Simulation summary

formula; system; method; remark; height above the adsorbate-free surface's top heavy atom [Å]
bare (001) surface of monoclinic HfO2; "C atom (bonded to 3 F and C; C-F 1.33 to 1.36 Å, C-C 1.51 Å) of intact adsorbed hexafluoroacetylacetone (enol), 0.95 nm⁻² coverage"; r2SCAN+rVV10; "the surface is metastable, as it has a lower form; at best metastable, as a reacted form is lower; a bond of the surface opens"; 2.5
bare W(110); "F atom (in F4W; bonded to W, and to W of the surface; F-W 1.98 Å, F-surface W 2.27 Å; one of 2 alike) of the adsorbed product of the step WF5* → WF4* + F* (earlier: WF6 dissociates at its bond to F), coverage 0.88 per nm²"; r2SCAN+rVV10; the product may have lower forms; 2.3